Simulation summary

monoclinic zirconium dioxide, chlorine substitutional on oxygen, charge -1, on the O site with 3 Zr at 2.05 to 2.16 Å, atom: Cl with 4 Zr at 2.44 to 3.18 Å and 9 O at 2.64 to 3.10 Å, part of the defect by r²SCAN ΔSCF (remark: such values missed their lab check, which had only other elements) -> Cl 2p BE shift due to initial-state effects, relative to the Cl-on-O defect at q = +1 -0.39 eV